- Ba₂LaTaO₆ (space group R-3): DFT-r2SCAN heat of formation -3.4 eV atom⁻¹
- In5P3As2 (space group R3m): DFT-r2SCAN (remark: doubtful: it includes the strain energy of another functional's geometry) heat of formation -0.4 eV atom⁻¹
- PdCoB2 (space group Pmn21): DFT-PBE heat of formation -0.2 eV atom⁻¹
- chalcopyrite magnesium silicon nitride (space group I-42d): PBE+D3(BJ) (remark: doubtful: it includes the strain energy of another functional's geometry) heat of formation -1.2 eV atom⁻¹
- Mn₃PtC (space group P-4m2): DFT-PBEsol heat of formation -0.2 eV atom⁻¹
- La₂FeZrS₆ (space group Fm-3m): DFT-PBEsol heat of formation -1.5 eV atom⁻¹
- In₂GaScP₄ (space group P3m1): MACE-MPA-0+D3(BJ) (machine-learned potential) heat of formation -0.4 eV atom⁻¹
- ordered SnS₀.₅Se₀.₂₅Te₀.₂₅ (space group Pm): MACE-MPA-0 (machine-learned potential) (remark: doubtful: it includes the strain energy of another functional's geometry) heat of formation -0.4 eV atom⁻¹
- MgTiCo₆C₂ (space group P4/mmm): DFT-PBE (remark: doubtful: it includes the strain energy of another functional's geometry) heat of formation -0.2 eV atom⁻¹
- FeCo₂Ni₄Cu (space group Pmm2): MACE-MPA-0 (machine-learned potential) heat of formation 0.0 eV atom⁻¹
- cubic tantalum(IV) carbide: DFT-PBEsol heat of formation -0.7 eV atom⁻¹ [lab value: formation enthalpy = -35 kcal/mol, or -0.759 eV/atom (298 K)]
- Si₈C₇Ge (space group Pm): PBE+D3(BJ) (remark: doubtful: it includes the strain energy of another functional's geometry) heat of formation 0.0 eV atom⁻¹
- RuCuGa (space group I4mm): PET-OMAD-S (machine-learned potential) heat of formation 0.0 eV atom⁻¹
- LaYOsMg (space group F-43m): PET-MAD-S 1.6 (machine-learned potential) heat of formation -0.1 eV atom⁻¹
- ScTiCN (space group R3m): DFT-r2SCAN (remark: doubtful: it includes the strain energy of another functional's geometry) heat of formation -1.5 eV atom⁻¹
- SnSi₅C₆ (space group P3m1): DFT-PBE (remark: doubtful: it includes the strain energy of another functional's geometry) heat of formation 0.0 eV atom⁻¹
- defect chalcopyrite mercury gallium sulfide (space group I-4): PET-OMat-S (machine-learned potential) heat of formation -0.5 eV atom⁻¹
- Na3LiO2 (space group Pn-3m): DFT-r2SCAN heat of formation -1.5 eV atom⁻¹
- NbSiC₂ (space group P3m1): DFT-PBE heat of formation 0.0 eV atom⁻¹
- Si₇C₉ (space group Pmm2): rVV10 heat of formation 0.7 eV atom⁻¹
- CoRuGeSi (space group Pmn2₁): DFT-PBE (remark: doubtful: it includes the strain energy of another functional's geometry) heat of formation -0.3 eV atom⁻¹
- ordered Si₀.₅Sn₀.₅ (space group Cm): PET-OMAD-S (machine-learned potential) heat of formation 0.1 eV atom⁻¹
- Sr2PbSnO6 (space group C2/m): DFT-PBEsol (remark: doubtful: it includes the strain energy of another functional's geometry) heat of formation -2.0 eV atom⁻¹
- ZrTi3Si4 (space group Pm): DFT-PBE heat of formation -0.8 eV atom⁻¹